DFT results

[DD-RSH-CAM with spin-orbit coupling] GeAsH (P213, No. 198): calculated band gap = 2.54 eV
[DFT (r2SCAN)] LuYNi2Sn (Pmmn, No. 59): calculated band gap = 0.00 eV